First-principles data

formula, system, theory, result
"1st intermediate of aq. Ga-As cleavage by HBr (GaCl2(H2O)-AsH2, cluster model for GaAs)", "3 further explicit waters, etchant at 1 mol/L, its parts already together, a path on which the metal first binds the new group; at this point: with the bond whole and a new group other than water on the metal", B3LYP-D4/C-PCM, Ga–As distance to the leaving group 2.438 Å; d(Ga–Br) of the new bond 2.412 Å; angle between the newly formed bond and the leaving-group bond 118 degrees
transition state 3 in the aqueous-phase Ga–As scission of the GaAs model cluster Ga(OH)2(H2O)-AsH2 by HF, "2 further explicit waters, etchant at 1 mol/L, a path on which the metal first binds the new group; at this point: Ga-As breaks", B3LYP-D4/C-PCM, Ga–As distance to the leaving group 3.645 Å; imaginary frequency magnitude 51 cm⁻¹